Computed values

Crystal  Case  Functional  Nearest-neighbor B-W distance (shortest) [Å]  Bader charge of the B solute [e]  Extra boundary-normal displacement of the grains compared with the clean boundary (positive = expansion) [Å]
B dopant at a symmetric tilt grain boundary in bcc W (Σ17, boundary plane (530), rotation axis [001])  interstitial, 1.14 solute atoms per nm²  r2SCAN  2.23  -1.13  0.03